{"compound": "amorphous InGaZnO4", "system": "Zn atom (bonded to 5 O; to 4 O without the defect; 3.19 Å from the defect) at an O vacancy holding one H (charge +1; as H on metal; the missing O was bonded to 1 In, 2 Ga and 1 Zn; nearest metals Zn at 2.0 Å, Ga at 2.2 Å, In at 2.3 Å, Zn at 3.3 Å and Ga at 3.4 Å)", "method": "HSE06 on r²SCAN geometries", "remark": "such values missed their lab check; a learned potential made the glass; includes a lasting rearrangement of the glass", "C_Q(⁶⁷Zn) [MHz]": 19.1}
{"compound": "gas-phase reaction RuBr → Ru + Br", "method": "a collision-limit estimate on CCSD(T)//PBE0-D3(BJ)", "remark": "not checked against measurements; spin-orbit coupling is treated only roughly; the program warned about an electronic state", "log10 of the upper limit to the high-pressure-limit rate constant (s⁻¹) at 200 °C": -17.5, "log10 of the upper limit to the high-pressure-limit rate constant (s⁻¹) at 300 °C": -11.9, "log10 of the upper limit to the high-pressure-limit rate constant (s⁻¹) at 400 °C": -7.9}
{"compound": "clean (2×1)-reconstructed Si₀.₅Ge₀.₅(001) under −2.0% epitaxial strain, matched to Si", "system": "reaction B (adatom) + Si (top layer) → B (top layer) + Si (adatom) (an adatom's exchange into the top layer), 2.36 nm² supercell", "method": "transition-state theory on HSE06-D3(BJ)//r²SCAN+rVV10", "remark": "not checked against measurements; its electronic state is in doubt; one random arrangement of the alloy", "log10 k (k in s⁻¹) at 400 °C": 7.5, "log10 k (k in s⁻¹) at 600 °C": 8.8, "log10 k (k in s⁻¹) at 800 °C": 9.7, "log10 k (k in s⁻¹) at 1000 °C": 10.3}
{"compound": "Si", "system": "complex formed by interstitial oxygen and interstitial hydrogen, charge -1, Cs symmetry, atom: the defect's H, with 1 Si as neighbours", "method": "r2SCAN", "largest eigenvalue of the on-site force-constant matrix (all other atoms held fixed) [eV/Å²]": 6.90, "on-site force constant along the intermediate principal axis (all other atoms fixed) [eV/Å²]": 2.45, "on-site force constant along the softest direction (all other atoms fixed) [eV/Å²]": 2.23, "decrease in harmonic zero-point energy on replacing hydrogen with deuterium [meV]": 53}
{"compound": "gas-phase reaction BH2F → BF + H2", "method": "optB88-vdW//PBE0-D3(BJ)", "remark": "not checked against measurements", "molar reaction enthalpy at 298 K [kJ mol⁻¹]": 207.0}
{"compound": "amorphous indium-zinc oxide (1:2 In:Zn)", "system": "O atom (bonded to 2 In and 2 Zn at 1.94 to 2.24 Å), quenched, defect-free, sample ID 1", "method": "r2SCAN", "remark": "such values missed their lab check; a learned potential made the glass", "¹⁷O quadrupolar coupling constant C_Q [MHz]": 1.32, "ηQ": 0.60}
{"compound": "OH-terminated α-cristobalite SiO₂(101), 4.9 single SiOH/nm²", "system": "reaction O-Ta(NMe2)4* + H2O → O-Ta(NMe2)3(OH)* + HNMe2 (co-reactant's ligand exchange; following O-H* + Ta(NMe2)5 → O-Ta(NMe2)4* + HNMe2; the grafted Ta is bonded to one O of the surface), 1.63 nm² supercell", "method": "rev-vdW-DF2//r²SCAN+rVV10", "remark": "not checked against measurements", "energy of adsorption before reaction, with negative values for bound states [eV]": -0.63, "net reaction energy including product desorption, from separated reactants to separated products [eV]": -0.39, "reaction energy at the most stable site found, from separated reactants to separated products [eV]": -0.64, "reaction energy ΔE, separated reactants → adsorbed products (before desorption) [eV]": -1.31, "energy required to desorb the gaseous product [eV]": 0.92}
{"compound": "Al-doped HfO₂/SiO₂ gate stack on Si(001)", "system": "Si atom (bonded to 4 Si at 2.35 to 2.36 Å; 7.2 Å into the Si from the Si/SiO2 interface at the channel's lower face) in a stack", "method": "HSE06", "remark": "one small model of the interface", "q_Si (IAO, ground state) [e]": 0.00}
{"compound": "Al", "space_group": "Fm3̄m", "system": "brittle cleavage along a (111) sheet of Re solutes occupying Al lattice sites, 3.63 Re atoms/nm² (1 per 4 primitive surface cells), charge-neutral supercell, cleaved between atomic layers 2.30 Å apart", "method": "r2SCAN", "rigid-body separation energy E_sep at a crack opening of 0.25 Å [J/m2]": 0.197, "rigid-body separation energy E_sep at a crack opening of 0.45 Å [J/m2]": 0.522, "rigid-body separation energy E_sep at a crack opening of 0.51 Å [J/m2]": 0.628, "rigid-body separation energy E_sep at a crack opening of 0.65 Å [J/m2]": 0.873, "rigid-body separation energy E_sep at a crack opening of 0.9 Å [J/m2]": 1.257, "rigid-body separation energy E_sep at a crack opening of 1.4 Å [J/m2]": 1.770}
{"compound": "bare Mo(110) slab", "system": "reaction Mo(MeCp)(CO)2(NO) → O* + C8H7MoNO2* (Mo(MeCp)(CO)2(NO) = dicarbonyl(methylcyclopentadienyl)(nitrosyl)molybdenum) at a full inhibitor layer of bis(dimethylamino)dimethylsilane (bound by SiMe2(NMe2)2 → SiC6H17N2* + ½ H2; 2.0 per nm²), 1.54 nm² surface unit cell, gas-phase pressure of 10 Pa", "method": "transition-state theory on rev-vdW-DF2//r²SCAN+rVV10", "remark": "not checked against measurements; a spectator ligand has slipped on or left its metal; from a constrained structure, not a true saddle; the inhibitors move aside, over an unknown barrier; the top may be a constrained point on the way into the layer; with estimated vibrations", "lg(r_net / s⁻¹) per site, competing pathways excluded, T = 150 °C": -0.5, "lg(r_net / s⁻¹) per site, competing pathways excluded, T = 250 °C": -0.8, "lg(r_net / s⁻¹) per site, competing pathways excluded, T = 350 °C": -1.0}
{"compound": "reaction Hf(N(CH3)2)(NH3)* → Hf(N(CH3)2)(NH2)* + H* on Hf/N-terminated HfN(100)", "method": "r²SCAN+rVV10//rev-vdW-DF2", "remark": "this method puts whole depositions too far uphill; the program warned about an electronic state", "surface reaction energy ΔE, each adsorbate in its own cell [eV]": -2.05}
{"compound": "gas-phase reaction Ni(EtCp)2 + HF → Ni(EtCp)F + EtCpH", "method": "PBE0-D3(BJ)", "remark": "not checked against measurements; the saddle lies below the separated products; the barrier from the reactants' complex may be much higher", "apparent enthalpy barrier of the single step at 298 K, relative to infinitely separated reactants [kJ mol⁻¹]": 47.5, "activation entropy ΔS‡ at 298 K and 1 bar, elementary step, referenced to the isolated reactants [J/(mol K)]": -142}
{"compound": "bixbyite In2O3", "space_group": "Ia-3", "system": "Zn on In's site next to interstitial H, charge +1, spin 1/2, on the In site with 6 O at a mean 2.19 Å, about C1 symmetry, nucleus: In with 6 O at 2.14 to 2.21 Å, 2.16 Å from the atom with the most spin", "method": "PBEsol on HSE06 geometries", "remark": "the isotropic part lacks core polarization", "Fermi contact hyperfine parameter a of ¹¹⁵In [MHz]": -108, "axial component of the ¹¹⁵In hyperfine tensor, (A∥ − a_iso)/2 [MHz]": -2.19}
{"compound": "polycrystalline Au (fcc) line with a 2 nm nonconducting liner", "system": "trench AR 2, 295 K, non-specular walls, grains one line-width long", "method": "PBEsol + a Boltzmann-Landauer line model", "remark": "not checked against measurements; some of the line model's inputs missed their lab checks; the grain boundaries' resistance may not be converged; the grain boundaries' resistance may depend on the cell", "unit-length resistance of the line at a trench width of 10 nm [Ω/μm]": 1420, "unit-length resistance of the line at a trench width of 15 nm [Ω/μm]": 317, "unit-length resistance of the line at a trench width of 20 nm [Ω/μm]": 124, "unit-length resistance of the line at a trench width of 50 nm [Ω/μm]": 9.18}
{"compound": "a-InGaZnO (In:Ga:Zn = 2:2:1)", "system": "In atom (bonded to 5 O; to 4 O without the defect; 3.22 Å from the defect) at interstitial H (charge +1; as a hydroxyl; nearest metals Ga at 2.4 Å, In at 2.5 Å, Ga at 2.7 Å, Ga at 2.8 Å and In at 3.2 Å)", "method": "r2SCAN", "remark": "such values missed their lab check, which had only other elements; a learned potential made the glass", "C_Q (e²qQ/h) of ¹¹⁵In [MHz]": -287, "ηQ": 0.31}
{"compound": "gaseous MoOCl2(NHMe2)", "system": "name: dichloro(dimethylamine)oxomolybdenum", "method": "ωB97M-V//ωB97X-D3(BJ)", "remark": "not checked against measurements; a ground state's spin is unsure", "adiabatic ionization potential [eV]": 7.31}
{"compound": "free-standing α-Ga₂O₃ in the corundum structure (R3̄c, (011̄2) slab, thickness = 7 cation layers)", "system": "orientation given in the axes of a 5.0 × 5.0 × 13.4 Å cell, both faces clean", "method": "LDA on r²SCAN+rVV10 geometries", "remark": "not checked against measurements", "surface energy per unit area (mean of both faces) [J/m2]": 1.80, "energy relative to the bulk β (C2/m) phase [meV per cation]": 420.4, "energy of the crystal that it was cut from relative to the bulk β (C2/m) phase [meV per cation]": -6.1, "magnitude of the vacuum-level offset between the two faces [eV]": 1.20}
{"compound": "AlAs", "system": "boron-for-arsenic substitution, [defect] = 1×10²⁰ cm⁻³, q = -2, ignoring scattering from mobile carriers", "method": "r²SCAN + T-matrix and Boltzmann transport", "remark": "this method missed its lab check on dopants that give free carriers; the defect's scattering is probably a little low", "reduction in lattice thermal conductivity at 300 K [%]": 49, "increase in inverse thermal conductivity at 300 K [m K/kW]": 9.7}
{"compound": "amorphous In-Ga oxide (In:Ga = 3:1)", "system": "O atom (bonded to 3 In; 2.85 Å from the defect) at interstitial H (charge +1; as a hydroxyl; nearest metals Ga at 2.4 Å, In at 2.5 Å, Ga at 2.5 Å, In at 2.5 Å and In at 2.6 Å)", "method": "r2SCAN", "remark": "not checked against measurements; a learned potential made the glass; the structure isn't a minimum in HSE06; without the cell's charged background, about 0.2 eV higher per unit of positive charge; with the core hole its sign may differ", "initial-state oxygen 1s core-electron binding energy minus its mean value in the film without defects [eV]": -0.29, "defect-induced initial-state shift in the O 1s binding energy of the same atom [eV]": 0.12}
{"compound": "the aqueous equilibrium [Fe(CN)4(H2O)2]⁻ + CN⁻ ⇌ [Fe(CN)5(H2O)]²⁻ + H2O", "system": "ligand, in any protonation state: cyanide", "method": "ωB97M-V/SMD//B3LYP-D4 with 12 explicit outer waters", "remark": "this method missed its lab check; the method's mean absolute error on like measurements is 1.8 log units", "log₁₀ K_bind (25 °C)": 10.6, "standard Gibbs free energy of reaction at 25 °C [kJ mol⁻¹]": -60.7}
{"compound": "two-step (AB) thermal ALD of Ir on single-crystal Ir(111), A = Ir(CH₂CHCH₂)₃, B = CH₃CH(CH₃)OH", "system": "doses: 10 Pa for 2 s then 100 Pa for 10 s, with 5 s purges", "method": "a mean-field microkinetic model on optB88-vdW//rev-vdW-DF2 (worse than guessing on published processes)", "remark": "this model missed its lab check; the precursor already loosens a ligand as it lands; the model has no sink for the precursor's carbon, so any that stays limits growth; no growth of Ir, with solid C favoured; that may be false, as this functional puts deposition too far uphill", "net growth per cycle (GPC) of Ir at 200 °C [atoms/nm²]": 0.025, "net growth per cycle (GPC) of Ir at 300 °C [atoms/nm²]": 0.11}
{"compound": "AlB2-type YB2", "space_group": "P6/mmm", "system": "r2SCAN structure", "method": "LAK", "mean Fermi velocity vF [×10⁵ m/s]": 6.87}
{"compound": "ZnO", "system": "diffusion of zinc-site calcium via zinc vacancies, path: the lowest for long-range travel within one plane, charge -2", "method": "r2SCAN", "remark": "a rival form or path lies close; not checked against measurements", "ΔVm (> 0 if the migration barrier rises under compression) [Å3]": 1.3, "slope of migration energy vs. tensile biaxial strain in the (001) plane [meV/%]": 113, "lowest (signed) strain coefficient of the migration energy among orientations, under uniaxial tension along [100] [meV/%]": 24, "maximum strain derivative of the migration barrier over orientations, uniaxial stress along [100] (tensile strain positive) [meV/%]": 40}
{"compound": "CH₃CH* fragmentation step giving CH₃* + CH* on an Rh(211) slab", "method": "r²SCAN+rVV10//rev-vdW-DF2", "remark": "the same calculation in rev-vdW-DF2 missed its lab check; the slab's lower magnetic state isn't used", "energy barrier for the surface reaction from the adsorbed initial state [eV]": 0.85}
{"compound": "the gas-phase dissociation HfF(NMe2)3 → Hf(NMe2)3 + F", "method": "r²SCAN-D4//ωB97X-D3(BJ)", "remark": "not checked against measurements", "dissociation energy at 0 K [eV]": 7.04}
{"compound": "electron-impact dissociative attachment of MoOCl(NH₂) gas forming MoO(NH₂) and Cl⁻", "method": "B2GP-PLYP-D3(BJ)//ωB97X-D3(BJ)", "remark": "not checked against measurements; a ground state's spin is unsure", "0 K thermochemical threshold energy [eV]": 0.95}
{"compound": "cleavage of the CH₃CHNCH(CH₃)₂–CH₃ bond in gas-phase NiPr₂", "system": "parent molecule: diisopropylaminyl radical", "method": "ωB97M-V//ωB97X-D3(BJ)", "remark": "not checked against measurements", "dissociation energy at 0 K [eV]": 0.79}
{"compound": "gaseous Ni(acac)2", "system": "name: bis(acetylacetonato)nickel", "method": "PBE0-D3(BJ)//ωB97X-D3(BJ)", "remark": "not checked against measurements; the double hybrid and the other functionals disagree; a ground state's spin is unsure", "EA (vertical) [eV]": 0.50, "adiabatic EA [eV]": 0.91}
{"compound": "4H-SiC", "space_group": "P6₃mc", "system": "silicon divacancy, Si_k–Si_k site pair, M(q = -1) = 3 μ_B, M(q = -2) = 4 μ_B", "method": "DD-r²SCAN", "remark": "the same atoms are lower as another defect; the spin is unsure; the pair isn't bound at some charges", "(-1/-2) charge transition level above the VBM [eV]": 1.83, "(-1/-2) charge transition level below the CBM [eV]": 1.67}
{"compound": "Ru", "space_group": "P6₃/mmc", "system": "(0001) fault at 50% of the 1/3[11̄00] shear displacement, short supercell", "method": "RPBE on r²SCAN geometries", "remark": "not checked against measurements", "GSFE [mJ/m²]": 872}
{"compound": "the reaction MoCl4* + H* → MoCl3* + HCl* on Si-terminated tetragonal MoSi2(112)", "method": "harmonic transition-state theory on optB88-vdW//rev-vdW-DF2", "remark": "the same calculation in rev-vdW-DF2 missed its lab check on barriers; the barrier may be too low, as DFT didn't follow the whole path", "log10 of the forward reaction rate per site in s⁻¹ at unit coverages and 200 °C": -2.1, "log10 of the forward reaction rate per site in s⁻¹ at unit coverages and 300 °C": 0.6, "log10 of the forward reaction rate per site in s⁻¹ at unit coverages and 400 °C": 2.5, "lg(k_rev/s⁻¹) at 300 °C, site-normalised, unit coverages": -2.3}
{"compound": "the reaction TiBr4* + SiCl3* → TiBr3* + SiBrCl3* on Si-terminated C54-TiSi2(111)", "method": "rev-vdW-DF2", "remark": "close to its periodic image, so may depend on the cell's size; further bonds break past the saddle", "breaking Ti-Br bond distance at the TS [Å]": 2.60, "Br···Si distance in the TS geometry (bond making) [Å]": 3.10, "magnitude of the imaginary frequency at the transition state in the rigid-slab approximation [cm-1]": 97, "net atomic Bader charges summed over the adsorbate in the transition state [e]": -1.14, "zero-point energy correction to the forward activation energy [eV]": -0.01}